We ran r2SCAN meta-GGA on SrPdCu in Imma (remark: metallic, and in good metals electrons carry most of the heat) and found that its B/G is 2.67, its vl is 3.92 km s⁻¹, its vt is 1.96 km s⁻¹, its mean sound speed is 2.19 km s⁻¹, its Debye temperature θD is 243 K and its minimum lattice contribution to the thermal conductivity is 0.60 W/(m K).
We ran r2SCAN meta-GGA on Sr₃Zn₃Si in #12 and found that its λ at the reflectance dip is 490 nm and its reflectance at the dip minimum is 43 %.
When C₁₄H₁₈HgI₂N₂ in #2 is calculated with r²SCAN+rVV10, the average Bader volume of N is 14.1 Å3, the average Bader volume of H is 7.0 Å3, the average Bader volume of Hg is 26.5 Å3, the average Bader volume of C is 10.1 Å3 and the average Bader volume of I is 50.3 Å3.
When Sr₃Mn₂WO₉ in #164 is calculated with r²SCAN+U, the calculated Eg (with SOC) is 0.00 eV.
We ran r²SCAN+U on Zn₂Mn₃O₈ in #186 and found that its μ0M is 0.79 T.
We ran r2SCAN meta-GGA on Ni₆Sn₂P in #189 and found that its D(EF) is 0.24 per eV per atom.
When CsKBeBr₄ in #11 is calculated with r²SCAN+rVV10 shifted to the HSE06 gap, the n∞ is 1.73, the high-frequency relative permittivity is 2.99, the index of refraction at 589 nm is 1.76, the optical anisotropy Δn in the long-wavelength limit is 0.009, the birefringence at a wavelength of 589 nm is 0.009 and the constringence is 40.
When BaPdAuBi₂ in #11 is calculated with r²SCAN+rVV10, the real part of the dielectric function at 633 nm is -0.68 and the ε″(633 nm) is 13.